DFT results

Formula  Case  Functional  Remark  Log10 of the rate constant of crossing the barrier in s⁻¹ (100 °C)  Log10 of the rate constant of crossing the barrier in s⁻¹ (200 °C)  Log10 of the rate constant of crossing the barrier in s⁻¹ (300 °C)  Log10 of the rate constant of crossing the barrier in s⁻¹ (400 °C)
Si(100) (2×1) dimer surface, one OH and one H per dimer, OH on the same-side atom of successive dimers  reaction O-H* + O-SiH2Cl* → (O)2SiH2* + HCl (later ligand exchange; following O-H* + SiH2Cl2 → O-SiH2Cl* + HCl; the grafted Si is bonded to one O of the surface), 1.18 nm² supercell  transition-state theory on ωB97M-V//r2SCAN+rVV10  r2SCAN+rVV10 missed its lab check on barriers  -3.1  -0.1  1.9  3.2